Computed values

Mg4La2ZnHg3 in Amm2 was studied in GGA-PBEsol, where its E_f equals -0.37 eV/atom.
Within r²SCAN, trigonal GeSi5C5Sn in #156 is found to have an E_f of 0.17 eV/atom.
Within GGA-PBEsol, trigonal MgTlO6I in #149 is found to have an E_f of -1.05 eV/atom.
orthorhombic Hg4MgZnSe4Te2 in #21 was studied in GGA-PBEsol, where its E_f equals -0.41 eV/atom.
Within HSE06, orthorhombic HfZr2ScGa4Sb4 in #44 is found to have an E_f of -0.50 eV/atom.
monoclinic ordered CuGaSe0.5S0.5Te in #5 was studied in GGA-PBEsol, where its E_f equals -0.35 eV/atom.
Within r²SCAN, SrLaF5 in C2/c is found to have an E_f of -4.33 eV/atom.
orthorhombic TiRu2PtAl2 in #65 was studied in r²SCAN, where its E_f equals -0.97 eV/atom.
tetragonal ordered ZrCuSiAs0.5P0.5 in #99 was studied in r²SCAN, where its E_f equals -0.74 eV/atom.
Within r2SCAN+SOC, orthorhombic PbSi7 in #35 (remark: doubtful: it includes the strain energy of another functional's geometry) is found to have an E_f of 0.26 eV/atom.
Within vdW-DF-cx, rhombohedral TlSnBr3 in #161 (remark: doubtful: it relaxed to a cell whose proportions differ from the given one's by over 8%) is found to have an E_f of -1.10 eV/atom.
Within r²SCAN, monoclinic K3Pr2YS6 in #12 is found to have an E_f of -2.22 eV/atom.
Within GGA-PBEsol, monoclinic ordered Cd0.2Hg0.2Zn0.6S0.6Te0.4 in #8 is found to have an E_f of -0.49 eV/atom.
monoclinic ordered CuGaSe0.5S1.5 in #5 was studied in r²SCAN, where its E_f equals -0.69 eV/atom.
trigonal Sc2Hf3N4 in #164 was studied in BEEF-vdW, where its E_f equals -1.66 eV/atom.
Within BEEF-vdW, Zr4SSe7 in P3m1 is found to have an E_f of -1.38 eV/atom.
monoclinic Ge6SeS5 in #8 was studied in rVV10 (remark: doubtful: it relaxed to a cell whose proportions differ from the given one's by over 8%), where its E_f equals -0.36 eV/atom.
Within AM05, MoSi5C6 in P3m1 is found to have an E_f of -0.06 eV/atom.
monoclinic ordered LiAlSe1.5Te0.5 in #5 was studied in SCAN (remark: doubtful: it includes the strain energy of another functional's geometry), where its E_f equals -1.14 eV/atom.
hexagonal HfPtAl in #194 was studied in GGA-PBEsol, where its E_f equals -0.93 eV/atom.
hexagonal Mo6RuAlC4 in #187 was studied in PET-MAD-S 1.6 (machine-learned potential), where its E_f equals -0.02 eV/atom.
tetragonal BaAgZnAs2 in #119 was studied in SevenNet-l3i5 (machine-learned potential), where its E_f equals -0.57 eV/atom.
Within GGA-PBEsol, tetragonal Ti2V2C3 in #139 is found to have an E_f of -0.67 eV/atom.
Within rSCAN, tetragonal Hf3CN2 in #139 is found to have an E_f of -1.80 eV/atom.
V3Mo in Fm-3m was studied in PET-OMAD-S (machine-learned potential), where its E_f equals -0.08 eV/atom.
orthorhombic BaMgAg2Ga in #44 was studied in PET-MAD-S 1.6 (machine-learned potential) (remark: doubtful: it relaxed to a cell whose proportions differ from the given one's by over 8%), where its E_f equals -0.28 eV/atom.
Within r²SCAN, monoclinic bismuth indate in #8 is found to have an E_f of -1.50 eV/atom.
Within GGA-PBEsol, tetragonal Ta4WRu in #123 is found to have an E_f of -0.22 eV/atom.
Within rVV10, Sn2Ge2SeS2Te in Pm is found to have an E_f of -0.35 eV/atom.
Within rVV10, monoclinic ordered ScOI0.25Br0.75 in #8 is found to have an E_f of -2.95 eV/atom.
rhombohedral TiNbC2 in #160 was studied in LDA, where its E_f equals -0.58 eV/atom.
MoCoPt2 in Cmcm was studied in r²SCAN, where its E_f equals -0.18 eV/atom.